Computed values

Compound; Case; Functional; Remark; Result
Ga dangling bond (backed by three As) with added OH near the interface of Al2O3 on In0.5Ga0.5As(110); 1.1 Å into the In0.5Ga0.5As from interface 1, its upper (110) face against Al2O3; HSE06 hybrid DFT; "one site in one model; the site was built around H, so may be tight; a lower structure may be missing; the passivant also bonds to other atoms; not checked against measurements"; "dissociation energy into the defect plus a free OH radical (positive if bound), charge 0 conserved 4.57 eV; binding energy of OH (positive for bound) referenced to the free OH radical, E_F at the valence-band maximum of In0.5Ga0.5As 3.55 eV; passivation energy relative to a free OH radical (positive for binding), mid-gap Fermi level in In0.5Ga0.5As 3.81 eV; OH dissociation energy to the free OH radical, Fermi level at the conduction-band edge of In0.5Ga0.5As 4.07 eV"
Ge dangling bond (backed by two Si and one Ge) with added OH near the interface of SiO2 on relaxed Si0.5Ge0.5(001); at a depth of 0.5 Å in the Si0.5Ge0.5 from interface 2; HISS; "one site in one model; the site was built around H, so may be tight; a lower structure may be missing; the passivant doesn't stay bonded at the defect; the defect moves or rebonds away from this site; its rebonding leaves an atom further out short of a bond; its depth differs with its charge; not checked against measurements"; dissociation energy into the defect plus a free OH radical (positive if bound), charge -1 conserved 2.41 eV
Si dangling bond (backed by three C) with added OH near the interface of nitrided SiO2 on the polar faces of 4H-SiC; 0.7 Å deep on the 4H-SiC side of interface 1, nitrided SiO2/Si-face 4H-SiC(0001); HSE06 hybrid DFT; "one site in one model; the site was built around H, so may be tight; a lower structure may be missing; its depth differs with its charge; not checked against measurements"; "dissociation energy into the defect plus a free OH radical (positive if bound), charge 0 conserved 5.33 eV; binding energy (positive if bound) relative to a free OH radical (Fermi level at the VBM of 4H-SiC) 3.79 eV; binding energy (positive if bound) relative to a free OH radical (Fermi level at mid-gap of 4H-SiC) 5.33 eV; binding energy (positive if bound) relative to a free OH radical (Fermi level at the CBM of 4H-SiC) 5.03 eV"